HSE06 predicts that a defect pair of a zirconium atom occupying a hafnium lattice site and a tungsten atom occupying a hafnium lattice site (Zr_Hf–W_Hf) in m-HfO₂ (charge 0, spin 1, about C1 symmetry, nucleus: Hf with 7 O at 2.04 to 2.25 Å, 3.42 Å from the atom with the most spin) (remark: hardly checked against measurements for such a metal; the isotropic part lacks core polarization) has an isotropic component of the ¹⁷⁷Hf hyperfine tensor of 8.45 MHz and a ¹⁷⁷Hf dipolar HFC A_dip (A∥ = A_iso + 2A_dip) of 0.28 MHz. DD-PBE0 on HSE06 geometries gives a defect pair of a tungsten atom occupying a hafnium lattice site and an aluminum atom occupying a hafnium lattice site (W_Hf–Al_Hf) in ordered Hf₀.₅Zr₀.₅O₂ [Pc, monoclinic] (polar orthorhombic phase, Hf and Zr in alternate (001) planes, charge -1, spin 1, about C1 symmetry, nucleus: Hf with 7 O at 2.05 to 2.26 Å, 3.54 Å from the atom with the most spin) (remark: hardly checked against measurements for such a metal; the isotropic part lacks core polarization) an isotropic component of the ¹⁷⁷Hf hyperfine tensor of 3.82 MHz and a ¹⁷⁷Hf dipolar HFC A_dip (A∥ = A_iso + 2A_dip) of 0.25 MHz. HSE06 gives a defect pair of a lithium atom occupying a zinc lattice site and a hafnium atom occupying an indium lattice site (Li_Zn–Hf_In) in ZnGaInO₄ [P2/m, monoclinic] (Ga and Zn ordered in rows, charge +1, spin 1/2, on the In site with 6 O at a mean 2.19 Å, about C1 symmetry, nucleus: Hf with 7 O at 2.05 to 2.36 Å, part of the defect, 4.34 Å from the atom with the most spin) (remark: the isotropic part lacks core polarization) an isotropic component of the ¹⁷⁷Hf hyperfine tensor of -0.59 MHz and a ¹⁷⁷Hf dipolar HFC A_dip (A∥ = A_iso + 2A_dip) of 0.13 MHz. HSE06 predicts that a defect pair of a titanium atom occupying a hafnium lattice site and a fluorine atom occupying an oxygen lattice site (Ti_Hf–F_O) in hafnon (HfSiO₄) (charge 0, spin 1/2, about Cs symmetry, nucleus: Hf with 8 O at 2.11 to 2.27 Å, 3.57 Å from the atom with the most spin) (remark: hardly checked against measurements for such a metal; the isotropic part lacks core polarization) has an isotropic component of the ¹⁷⁷Hf hyperfine tensor of 8.93 MHz and a ¹⁷⁷Hf dipolar HFC A_dip (A∥ = A_iso + 2A_dip) of 0.44 MHz. r²SCAN on HSE06 geometries gives a defect pair of a hafnium atom occupying a zirconium lattice site and a germanium atom occupying a zirconium lattice site (Hf_Zr–Ge_Zr) in monoclinic ZrO₂ [P2₁/c, monoclinic] (charge +1, spin 1/2, about C1 symmetry, nucleus: Hf with 7 O at 2.02 to 2.26 Å, part of the defect, 2.13 Å from the atom with the most spin) (remark: the isotropic part lacks core polarization) an isotropic component of the ¹⁷⁷Hf hyperfine tensor of -19.8 MHz and a ¹⁷⁷Hf dipolar HFC A_dip (A∥ = A_iso + 2A_dip) of -0.68 MHz.